Simulation summary

r2SCAN+rVV10 run on As2 Ba3 O8 (R-3m) finished: elongation ratio of the Wulff shape = 1, flatness of the equilibrium crystal habit = 1.22, percentage of total facet area from the dominant form in the equilibrium morphology = 28 %, area-weighted mean surface energy from the Wulff construction = 0.82 J/m2, ΔE_f (5 nm particle) = -2.489 eV per atom, equilibrium morphology sphericity = 0.946
r²SCAN run on O1 Sc2 Sn1 (Pnma) finished: elongation ratio of the Wulff shape = 1.19, flatness of the equilibrium crystal habit = 1.16, percentage of total facet area from the dominant form in the equilibrium morphology = 59 %, area-weighted mean surface energy from the Wulff construction = 0.881 J/m2, ΔE_f (5 nm particle) = -1.794 eV per atom, equilibrium morphology sphericity = 0.87
r²SCAN run on Ta2CrB2 (P4/mbm) finished: elongation ratio of the Wulff shape = 1, flatness of the equilibrium crystal habit = 1, percentage of total facet area from the dominant form in the equilibrium morphology = 42 %, area-weighted mean surface energy from the Wulff construction = 3.74 J/m2, ΔE_f (5 nm particle) = -0.399 eV per atom, equilibrium morphology sphericity = 0.96
r²SCAN run on Al2 O5 Zr1 (Cmcm) finished: elongation ratio of the Wulff shape = 1.1, flatness of the equilibrium crystal habit = 1.17, percentage of total facet area from the dominant form in the equilibrium morphology = 66 %, area-weighted mean surface energy from the Wulff construction = 1.09 J/m2, ΔE_f (5 nm particle) = -3.255 eV per atom, equilibrium morphology sphericity = 0.842
r²SCAN run on La2 Ni1 O4 (I4/mmm) finished: elongation ratio of the Wulff shape = 1.27, flatness of the equilibrium crystal habit = 1, percentage of total facet area from the dominant form in the equilibrium morphology = 41 %, area-weighted mean surface energy from the Wulff construction = 1.07 J/m2, ΔE_f (5 nm particle) = -2.852 eV per atom, equilibrium morphology sphericity = 0.94
r2SCAN+rVV10 run on Be1 Ir1 Sr1 (P4/nmm) finished: elongation ratio of the Wulff shape = 1, flatness of the equilibrium crystal habit = 3.53, percentage of total facet area from the dominant form in the equilibrium morphology = 54 %, area-weighted mean surface energy from the Wulff construction = 0.735 J/m2, ΔE_f (5 nm particle) = -0.233 eV per atom, equilibrium morphology sphericity = 0.73
r²SCAN run on D03 Fe3Co finished: elongation ratio of the Wulff shape = 1, flatness of the equilibrium crystal habit = 1, area-weighted mean surface energy from the Wulff construction = 2.69 J/m2, ΔE_f (5 nm particle) = 0.122 eV per atom, equilibrium morphology sphericity = 0.98
r2SCAN+D4 run on I1 Pr1 Rh1 (P-3m1) finished: elongation ratio of the Wulff shape = 1, flatness of the equilibrium crystal habit = 9.51, percentage of total facet area from the dominant form in the equilibrium morphology = 83 %, area-weighted mean surface energy from the Wulff construction = 0.22 J/m2, equilibrium morphology sphericity = 0.46
r²SCAN run on Fe7Co2 (P-3m1) finished: elongation ratio of the Wulff shape = 1.02, flatness of the equilibrium crystal habit = 1, area-weighted mean surface energy from the Wulff construction = 2.69 J/m2, ΔE_f (5 nm particle) = 0.130 eV per atom, equilibrium morphology sphericity = 0.97
r²SCAN run on Ba2MoO4 (I4/mmm) finished: elongation ratio of the Wulff shape = 1, flatness of the equilibrium crystal habit = 1.77, percentage of total facet area from the dominant form in the equilibrium morphology = 48 %, area-weighted mean surface energy from the Wulff construction = 0.79 J/m2, ΔE_f (5 nm particle) = -2.594 eV per atom, equilibrium morphology sphericity = 0.83
r²SCAN run on Ti1 W7 (P4/mmm) finished: elongation ratio of the Wulff shape = 1.01, flatness of the equilibrium crystal habit = 1, percentage of total facet area from the dominant form in the equilibrium morphology = 35.6 %, area-weighted mean surface energy from the Wulff construction = 3.53 J/m2, ΔE_f (5 nm particle) = 0.371 eV per atom, equilibrium morphology sphericity = 0.96
r2SCAN+rVV10 run on La3MgO (Pm-3m) finished: elongation ratio of the Wulff shape = 1, flatness of the equilibrium crystal habit = 1, percentage of total facet area from the dominant form in the equilibrium morphology = 44 %, area-weighted mean surface energy from the Wulff construction = 1.063 J/m2, ΔE_f (5 nm particle) = -1.111 eV per atom, equilibrium morphology sphericity = 0.95
r2SCAN+rVV10 run on O3-KCrS2 finished: elongation ratio of the Wulff shape = 1.11, flatness of the equilibrium crystal habit = 1, percentage of total facet area from the dominant form in the equilibrium morphology = 86 %, area-weighted mean surface energy from the Wulff construction = 0.57 J/m2, ΔE_f (5 nm particle) = -1.179 eV per atom, equilibrium morphology sphericity = 0.84
r2SCAN+rVV10 run on Al4 As1 Sb3 (I-42m) finished: elongation ratio of the Wulff shape = 1.02, flatness of the equilibrium crystal habit = 1, percentage of total facet area from the dominant form in the equilibrium morphology = 58 %, area-weighted mean surface energy from the Wulff construction = 0.813 J/m2, ΔE_f (5 nm particle) = -0.135 eV per atom, equilibrium morphology sphericity = 0.93
r²SCAN run on N5 Y4 Zr1 (Immm) finished: elongation ratio of the Wulff shape = 1.01, flatness of the equilibrium crystal habit = 1.02, area-weighted mean surface energy from the Wulff construction = 1.197 J/m2, ΔE_f (5 nm particle) = -1.805 eV per atom, equilibrium morphology sphericity = 0.81
r²SCAN run on Al1 Mn8 Zr3 (P3m1) finished: elongation ratio of the Wulff shape = 1.06, flatness of the equilibrium crystal habit = 1, percentage of total facet area from the dominant form in the equilibrium morphology = 38 %, area-weighted mean surface energy from the Wulff construction = 1.81 J/m2, ΔE_f (5 nm particle) = 0.067 eV per atom, equilibrium morphology sphericity = 0.96
r²SCAN run on CsLa3O5 (Pnma) finished: elongation ratio of the Wulff shape = 1.37, flatness of the equilibrium crystal habit = 1.28, percentage of total facet area from the dominant form in the equilibrium morphology = 54 %, area-weighted mean surface energy from the Wulff construction = 0.59 J/m2, ΔE_f (5 nm particle) = -3.134 eV per atom, equilibrium morphology sphericity = 0.89
r2SCAN+rVV10 run on As1 Sc3 Te2 (C2/m) finished: elongation ratio of the Wulff shape = 1.01, flatness of the equilibrium crystal habit = 1.001, percentage of total facet area from the dominant form in the equilibrium morphology = 67 %, area-weighted mean surface energy from the Wulff construction = 0.66 J/m2, ΔE_f (5 nm particle) = -1.315 eV per atom
r²SCAN run on Al1 B8 Hf3 (P6/mmm) finished: elongation ratio of the Wulff shape = 1, flatness of the equilibrium crystal habit = 2.071, percentage of total facet area from the dominant form in the equilibrium morphology = 46 %, area-weighted mean surface energy from the Wulff construction = 2.24 J/m2, ΔE_f (5 nm particle) = -0.583 eV per atom, equilibrium morphology sphericity = 0.86
r²SCAN run on double perovskite Ca2InOsO6 finished: elongation ratio of the Wulff shape = 1.07, flatness of the equilibrium crystal habit = 1.003, percentage of total facet area from the dominant form in the equilibrium morphology = 21 %, area-weighted mean surface energy from the Wulff construction = 1.39 J/m2, ΔE_f (5 nm particle) = -2.113 eV per atom, equilibrium morphology sphericity = 0.95
r²SCAN run on Pd4 Ru1 Ti3 (P4/mmm) finished: elongation ratio of the Wulff shape = 1, flatness of the equilibrium crystal habit = 1.03, percentage of total facet area from the dominant form in the equilibrium morphology = 21.2 %, area-weighted mean surface energy from the Wulff construction = 1.97 J/m2, ΔE_f (5 nm particle) = -0.440 eV per atom, equilibrium morphology sphericity = 0.96
r²SCAN run on Fe2 Ni15 Y2 (R-3m) finished: elongation ratio of the Wulff shape = 1.01, flatness of the equilibrium crystal habit = 1, percentage of total facet area from the dominant form in the equilibrium morphology = 24 %, area-weighted mean surface energy from the Wulff construction = 2.113 J/m2, ΔE_f (5 nm particle) = 0.010 eV per atom, equilibrium morphology sphericity = 0.97
r2SCAN+rVV10 run on CuAu-ordered GaAlAs2 (P-4m2) finished: elongation ratio of the Wulff shape = 1, flatness of the equilibrium crystal habit = 1.01, percentage of total facet area from the dominant form in the equilibrium morphology = 62 %, area-weighted mean surface energy from the Wulff construction = 0.932 J/m2, ΔE_f (5 nm particle) = -0.348 eV per atom, equilibrium morphology sphericity = 0.92
r²SCAN run on NdVGe3 (P63/mmc) finished: elongation ratio of the Wulff shape = 1.01, flatness of the equilibrium crystal habit = 1, percentage of total facet area from the dominant form in the equilibrium morphology = 33 %, area-weighted mean surface energy from the Wulff construction = 1.21 J/m2, ΔE_f (5 nm particle) = -0.395 eV per atom, equilibrium morphology sphericity = 0.96